{"compound": "Bi4Se7S", "space_group": "Cm, no. 8", "method": "r2SCAN+D3(BJ)", "atomic volume [Å^3/atom]": 27.4}
{"compound": "V2Ru4ZnSi", "space_group": "P4/nmm", "system": "+1.5% biaxial strain in the (100) plane", "method": "DFT (PBEsol)", "near-Fermi-level density of states (DOS, window half-width ≈ 0.4 eV) [states/eV per atom]": 0.354, "E_strained − E_unstrained [meV/atom]": 7.333, "average of the two in-plane principal stresses (tension taken as positive) [GPa]": 6.111}
{"compound": "TaW6", "space_group": "C2/m, no. 12", "method": "MACE-MPA-0 (machine-learned potential)", "remark": "without LO-TO splitting", "highest Γ-point phonon frequency [1/cm]": 204}
{"compound": "bromoform (CHBr3)", "space_group": "P6_3, no. 173", "method": "r2SCAN+D3(BJ)", "atomic volume [Å^3/atom]": 23.8}
{"compound": "NaMnPO5", "space_group": "P-1, no. 2", "system": "+4.5% shear strain between [001] and [010]", "method": "DFT (r2SCAN)", "mean nearest-neighbour distance [Å]": 1.687, "distance from phosphorus to the closest atom in its first coordination shell [Å]": 1.539, "maximum distance from P to its first-shell neighbors [Å]": 1.544}
{"compound": "ilmenite-type LiNbO3", "space_group": "R-3, no. 148", "system": "+0.75% uniaxial strain along [1-100]", "method": "GW (G₀W₀@HSE06)", "computed Eg [eV]": 6.38, "observed": "unstrained LiNbO3 (R3c): band gap = 4.0 eV (approximate)"}
{"compound": "Mg2CuAl", "space_group": "P6_3/mmc, no. 194", "method": "DFT (PBEsol)", "formation energy per atom [eV atom⁻¹]": -0.08}
{"compound": "AcAgSO6", "space_group": "P312, no. 149", "method": "rMS-RPBEl", "R at 589 nm [%]": 35.23, "n(589 nm)": 0.894, "extinction coefficient κ (λ = 589 nm)": 1.391, "n(193 nm)": 1.981, "extinction coefficient κ (λ = 193 nm)": 0.269}
{"compound": "FeRu7", "space_group": "Fm-3m, no. 225", "method": "PET-OMat-S (machine-learned potential)", "atomic volume [Å^3/atom]": 13.5}
{"compound": "NaAs3O4I2", "space_group": "Amm2, no. 38", "system": "at 8 GPa", "method": "hybrid DFT (HSE06)", "computed Eg [eV]": 1.36}
{"compound": "Au3TaS3Te", "space_group": "R3m, no. 160", "method": "DFT (LDA)", "formation energy per atom [eV atom⁻¹]": -0.37}
{"compound": "delta′-Ti2N", "space_group": "I41/amd", "system": "+1.2% uniaxial strain along [001]", "method": "WC", "near-Fermi-level density of states (DOS, window half-width ≈ 0.2 eV) [states/eV per atom]": 0.415, "E_strained − E_unstrained [meV/atom]": 1.524, "uniaxial stress σ (positive in tension) [GPa]": 3.358}
{"compound": "C3H5I5NNb", "space_group": "Pna2_1, no. 33", "method": "r2SCAN+D3(BJ)", "atomic volume [Å^3/atom]": 24.0}
{"compound": "BaBF5", "space_group": "Pmn2_1, no. 31", "system": "+1.5% biaxial strain in the (001) plane, other dimensions held", "method": "DFT (r2SCAN)", "CBM effective mass [m_e]": 0.59}
{"compound": "Pb2MgSnS4", "space_group": "R-3m, no. 166", "method": "PET-OMAD-S (machine-learned potential)", "remark": "without LO-TO splitting", "highest Γ-point phonon frequency [1/cm]": 283}
{"compound": "In4Se3", "space_group": "Pnnm, no. 58", "system": "+3.6% shear strain between [010] and [001]", "method": "DFT (r2SCAN)", "E_strained − E_unstrained [meV/atom]": 2.711, "σ_shear [GPa]": 0.838}
{"compound": "La2In2Ge2O", "space_group": "I4/mmm", "method": "SevenNet-0 (machine-learned potential)", "elastic stiffness constant C44 [GPa]": 20.93, "polycrystalline Poisson's ratio ν (Hill average)": 0.297, "polycrystalline longitudinal elastic wave velocity vl [km/s]": 3.614, "isotropic aggregate VS [km/s]": 1.940, "Debye temperature from elastic constants [K]": 222.4}
{"compound": "Ca2AuP", "space_group": "R3m", "method": "N12", "CBM effective mass [m_e]": 0.46}
{"compound": "Nb2C", "space_group": "P-3m1, no. 164", "system": "+1.5% biaxial strain in the (10-10) plane", "method": "AM05", "atomic volume [Å^3/atom]": 14.1}
{"compound": "AuAlTeSe", "space_group": "P4mm, no. 99", "method": "DFT (PBEsol)", "formation energy per atom [eV atom⁻¹]": -0.23}
{"compound": "C6H6N4O2", "space_group": "P-1, no. 2", "method": "HSE06+D3(BJ)", "computed direct band gap [eV]": 3.991}
{"compound": "C22H32Se4", "space_group": "P-1", "method": "r2SCAN+D3(BJ)-ATM", "formation energy per atom [eV atom⁻¹]": -0.08}
{"compound": "Zn5HgSe6", "space_group": "P1", "method": "DFT (r2SCAN)", "computed direct band gap [eV]": 1.033}
{"compound": "LiCd2InSe4", "space_group": "I-42m, no. 121", "system": "-1.5% biaxial strain in the (001) plane", "method": "DFT (r2SCAN)", "CBM effective mass [m_e]": 0.17}